DFT results

AM05 predicts that monoclinic ZrGeSi2O8 in C2/m (at 2 gigapascals) has an effective mass of electrons of 0.97 m_e.